Computed values

formula, space group, system, method, remark, result
Hf(OEt)4 adsorbed on α-cristobalite SiO2(101) with 4.9 single silanols per nm², -, "coverage 0.61 per nm², reacted: HfC8H21O4 (with H from the surface, on O)", r²SCAN+rVV10, "this method missed its lab check; counts from the monomer, though the vapour can be largely dimers; other products may be lower", reactive adsorption energy E_ads vs. gas-phase adsorbate (more negative = stronger binding) -2.26 eV
cadmium selenide (CdSe), "F-43m, No. 216", extrinsic stacking fault (ESF) on (111), r²SCAN, not checked against measurements, planar fault energy -1.2 mJ/m²; unrelaxed fault energy -1.1 mJ/m²
gas-phase dissociative electron attachment e⁻ + NbO(OMe) → Nb(OMe)⁻ + O, -, -, PBE0-D3(BJ)//ωB97X-D3(BJ), not checked against measurements, thermochemical threshold Eth(0 K) 6.77 eV
(10-10) 180° domain wall in wurtzite GaN, -, "IDB*, zigzag orientation, biaxial strain ε = +3% in the plane normal to [0001]", HSE06 on r²SCAN+rVV10 geometries, not checked against measurements; small changes of the gap are unreliable, "calculated energy band gap (of a single domain, on the supercell's k-mesh) 2.80 eV; calculated energy band gap (with the walls, on the supercell's k-mesh) 2.77 eV; VBM shift relative to a single domain 0.04 eV; Ec − Ec(single domain) 0.00 eV"
self-trapped holes (a peroxide at charge +2) in amorphous Ga-Zn oxide (Ga:Zn = 1:5), -, "on atoms within a few Å of an O site at the top of the valence band, originally bonded to Zn at 1.89 Å, Zn at 1.90 Å, Zn at 1.92 Å, Fermi level at the conduction band minimum, against the perfect film", r²SCAN, "a learned potential made the glass; not checked against measurements, and a related check on crystals missed; a single hole may be bound too weakly; one site in one model; the holes would rather be in the valence band", formation energy of the defect in the +1 charge state 1.44 eV
"Si(100)-(2×1), with one H on each dimer atom", -, "reaction Hf(NEtMe)4 → Hf(NEtMe)3* + NEtMe* (opening one of the surface's Si-Si bonds; Hf(NEtMe)4 = tetrakis(ethylmethylamido)hafnium), 1.18 nm² cell, gas at 10 Pa", transition-state theory on HSE06-D3(BJ)//r²SCAN+rVV10, "r2SCAN+rVV10 missed its lab check on sticking probabilities; crowded by its periodic images; the product can fall back, so it assumes a further step that takes 1 s; with estimated vibrations", "log₁₀ of the net reaction rate per surface site (s⁻¹) at 150 °C, side reactions ignored -11.2; log₁₀ of the net reaction rate per surface site (s⁻¹) at 250 °C, side reactions ignored -12.1; log₁₀ of the net reaction rate per surface site (s⁻¹) at 350 °C, side reactions ignored -12.7; log₁₀ of the net reaction rate per surface site (s⁻¹) at 450 °C, side reactions ignored -13.2"
P impurity at a coherent Rh(111)–Ru(0001) interface, -, "solute in its most stable interstice, coverage 1 atom per 0.75 nm², 1 surface cells matched to 1, twisted by 0°, Ru lattice strained -0.6% and -0.6%", r²SCAN, "not checked against measurements; an idealized interface, with no sites tried inside the Ru", E_seg vs. substitutional solute in bulk Rh (E_seg < 0: segregation favored) 0.92 eV
InGaZnO₄ quenched into the amorphous state at 3 K ps⁻¹, -, "In atom (bonded to 6 O at 2.13 to 2.42 Å), undefected host, quenched structure no. 7", r²SCAN, "such values missed their lab check, which had only other elements; a learned potential made the glass", C_Q(¹¹⁵In) 190 MHz; asymmetry parameter η of the electric field gradient tensor 0.78